Calculated properties

formula; space group; case; method; result
α-BeCl2; Ibam; Be vacancy; r2SCAN+rVV10 with HSE06 band edges; "(+/0) level relative to the valence band maximum 0.47 eV; (+/0) level's depth below the conduction band minimum 7.38 eV; (−/2−) level relative to the valence band maximum 4.41 eV; (−/2−) level's depth below the conduction band minimum 3.44 eV"
tetragonal AgZn2GaSe4; I-42m, tetragonal; (110) surface, terminated by Se over 2 Zn, from the bulk band edges; r2SCAN; ionization potential 5.90 eV